Simulation summary

We ran a mean-field microkinetic model on optB88-vdW//rev-vdW-DF2 (worse than guessing on published processes) on thermal ALD of Mo on Mo(110) from Mo(C6H6)(CO)3, then CH3OH (doses: 10 Pa for 2 s then 100 Pa for 10 s, with 5 s purges) (remark: this model missed its lab check; the model has no sink for the precursor's carbon, so any that stays limits growth; saturation is unsure, as dense layers rebuild the surface; no growth of Mo, with solid C favoured; that may be false, as this functional puts deposition too far uphill; the lack of growth may be false, as a ligand can't leave in the model) and found that its net Mo growth per cycle (100 °C) is 0.00 atoms/nm² and its net Mo growth per cycle (200 °C) is 0.00 atoms/nm².
We ran a mean-field microkinetic model on optB88-vdW//rev-vdW-DF2 (worse than guessing on published processes) on the Mo3Si film grown by thermal ALD from sequential MoF6 and SiH4 exposures, in that order, on Si-terminated Mo3Si(110) (doses: 10 Pa for 2 s then 100 Pa for 10 s, with 5 s purges) (remark: this model missed its lab check; some by-products' volatility is assumed; saturation is unsure, as dense layers rebuild the surface; self-limited growth, off the film's composition; the amount may depend on the film's assumed reach) and found that its net Mo growth per cycle (200 °C) is 13 atoms/nm², its net Si growth per cycle (200 °C) is 26 atoms/nm², its net Mo growth per cycle (300 °C) is 15 atoms/nm², its net Si growth per cycle (300 °C) is 30 atoms/nm², its net Mo growth per cycle (400 °C) is 17 atoms/nm² and its net Si growth per cycle (400 °C) is 35 atoms/nm².
We ran a mean-field microkinetic model on optB88-vdW//rev-vdW-DF2 (worse than guessing on published processes) on thermal ABC-type ALD of MoSi2 (A = MoF6, B = SiCl4, C = H2) on Si-terminated tetragonal MoSi2(112) (doses: 10 Pa for 2 s then 100 Pa for 10 s then 100 Pa for 10 s, with 5 s purges) (remark: this model missed its lab check; saturation is unsure, as dense layers rebuild the surface; no growth of MoSi2, with solid MoF3 favoured; that may be false, as this functional puts deposition too far uphill; not yet steady) and found that its net Mo growth per cycle (200 °C) is 0.00 atoms/nm², its net Si growth per cycle (200 °C) is -0.010 atoms/nm², its net Mo growth per cycle (300 °C) is -0.0071 atoms/nm² and its net Si growth per cycle (300 °C) is -0.015 atoms/nm².